Calculations on GeGa2O4 [Ama2, No. 40] (ε_biax = -2% in the (010) plane) with DFT-PBEsol yield a strain-induced change in total energy of 4.896 meV per atom and an average in-plane normal stress (+ tensile, − compressive) of -2.723 GPa.
Experimentally, unstrained MgSe (zinc blende, F-43m) has a band gap of 4.05 eV (300 K). Calculations on wurtzite MgSe (ε_biax = +1.5% in the (11-20) plane) with DFT-HSE06 yield a computed minimum direct energy gap of 3.539 eV.
With B3LYP, we obtain for Ti2Pd2GeSi [R3m, No. 160] an elastic stiffness c33 of 246.3 GPa, an elastic stiffness c44 of 46.53 GPa, a Hill-averaged Poisson ratio of 0.331, a vL (polycrystal) of 5.710 km/s, a shear sound speed (polycrystalline) of 2.871 km/s and a θD from the mean sound velocity of 369.9 K.
Experiment gives BCl3 (BCl3 type, P63/m) at ambient pressure a = 6.08, c = 6.55 Å (108 K). Experiment gives BCl3 (hexagonal, P63) at ambient pressure a density of 1.8 g/cm³ (calculated from crystal structure). Calculations on BCl3 [P6_3/m, No. 176] (at p = 4 GPa) with HSE06+D3 yield an a-axis length of 5.686 angstrom, a c-axis lattice parameter of 5.929 angstrom, a crystallographic density Dx of 2.344 g/cm3, a mean NN distance of 1.723 angstrom, a minimum distance from B to its nearest neighbors of 1.723 angstrom and a longest center-to-vertex distance in the B coordination polyhedron of 1.723 angstrom.
With DFT-r2SCAN, we obtain for GaBN2 [Pmc2_1, No. 26] a crystallographic density Dx of 5.359 g/cm3, a mean NN distance of 1.673 angstrom, a mean interatomic distance between gallium and its 4 nearest neighbouring atoms of 1.919 angstrom and a mean interatomic distance between boron and its 4 nearest neighbouring atoms of 1.624 angstrom.
Calculations on Tl2In3Br3I2 [C2/m, No. 12] with PET-OMAD-S (machine-learned potential) yield a volume per atom of 36.7 Å³/atom.
Calculations on SrCa3Zn2 [P4/mmm, No. 123] with LDA (VWN) yield a D(E) averaged from about 0.2 eV below to about 0.2 eV above EF of 0.836 states/eV per atom.
Calculations on Al6BAs7 [R3m, No. 160] with DFT-r2SCAN yield a computed bandgap energy of 0.62 eV.
Calculations on MgScCu2 [Fm-3m, No. 225] (ε_biax = +1% in the (111) plane) with OFR2 yield a D(E) averaged from about 0.2 eV below to about 0.2 eV above EF of 0.655 states/eV per atom, a mean Fermi speed of 5.127 10⁵ m/s, a strain-induced change in total energy of 1.339 meV per atom and an average in-plane normal stress (+ tensile, − compressive) of 1.823 GPa.
Calculations on HgB2C8N8 [P-3m1, No. 164] with HSE06+BSE yield a binding energy of the first direct exciton of 2.043 eV and a n_BSE(589 nm) of 1.638.
With DFT-r2SCAN, we obtain for Al2In2N2PAs [Pmm2, No. 25] (ε_biax = +1% in the (100) plane) a D(E) averaged from about 0.2 eV below to about 0.2 eV above EF of 0.128 states/eV per atom, a strain-induced change in total energy of 1.952 meV per atom and an average in-plane normal stress (+ tensile, − compressive) of 1.776 GPa.
With HISS, we obtain for LiCu3TiSe4 [P-43m, No. 215] an average electron effective mass of 1.70 m₀.
Calculations on Cu2ZnSiS2Se2 [Fmm2] with DFT-PBEsol yield an average electron effective mass of 0.14 m₀.
Calculations on SrCd2Bi2 [P-3m1, No. 164] with BEEF-vdW yield a θD from the mean sound velocity of 133.2 K.
With DFT-r2SCAN, we obtain for Nb2RuN [P-6m2] a formation energy from the elements of -0.50 eV per atom.
Calculations on Lu2FeZnO6 [R-3] with DFT-HSE06 (remark: doubtful) yield a computed bandgap energy of 3.04 eV.